Calculated properties

Within MACE-MPA-0 (machine-learned potential), monoclinic lanthanum niobium sulfide (LaNbS₄) in No. 15 is found to have a K0 of 57 GPa.

Within PBEsol, W2IrPt in Cmmm is found to have a K0 of 348 GPa.